[r2SCAN-L] MgAgF4 [P21/c], neutral Ag vacancy, 24-atom cell: density of states within about 0.4 eV of the Fermi level = 0.374 states/eV per atom
[hybrid DFT (HSE06)] Nb3WC4 [R-3m], (11-20) surface, 6.3 Å film: work function = 4.1 eV
[HSE06+D3(BJ)] BrClTh [P2_1/m]: density of states within about 0.4 eV of the Fermi level = 0.316 states/eV per atom
[DFT (PBEsol)] α-Po, (311) facet, film thickness 8.0 Å: work function = 4.3 eV
[hybrid DFT (HSE06)] As3BiPd4 [Imm2], (010) facet, film thickness 12.0 Å (remark: doubtful: it includes the strain energy of another functional's geometry): surface energy = 1.0 J/m²
[DFT (r2SCAN)] GaMg3Ni2 [Fd-3m], Si-for-Ga substitution, substituted fraction x = 1/4: lattice constant a = 11.37 Å, mean distance from the doped site to its 6 nearest neighbours = 2.377 Å, change in volume per atom = -1.119 %
[r2SCAN+D3(BJ)-ATM] CSi4 [I4_1/amd]: volume = 16 Å³ per atom
[DFT-LDA] AlCr, film with its surfaces parallel to the (110) planes, slab thickness of about 11 Å (remark: doubtful): density of states within about 0.2 eV of the Fermi level = 0.813 states/eV per atom, spin polarisation near the Fermi level = 0.95 %, largest spin moment on one atom = 2.316 μB
[hybrid DFT (HSE06)] GeMnSr [P4/nmm], (100) facet, film thickness 6.0 Å: density of states within about 0.2 eV of the Fermi level = 0.300 states/eV per atom, spin polarisation near the Fermi level = 50.98 %, largest spin moment on one atom = 3.600 μB
[hybrid DFT (HSE06)] Al3Ge2NiY3 [P-62m], (10-10) facet, film thickness 17.9 Å: theoretical band gap = 0.0 eV
[DFT (r2SCAN)] Nb5Si6Ti5 [Amm2], Mn-for-Nb substitution (next to 6 Nb, 5 Si and 4 Ti), substituted fraction x = 1/10: lattice constant a = 5.106 Å, lattice constant b = 12.95 Å, lattice constant c = 7.487 Å, mean distance from the doped site to its 15 nearest neighbours = 2.997 Å, change in volume per atom = -0.571 %
[vdW-DF2] CaCu2O3 [Pmmn], Nb-for-Ca substitution, substituted fraction x = 1/8: density of states within about 0.4 eV of the Fermi level = 0.347 states/eV per atom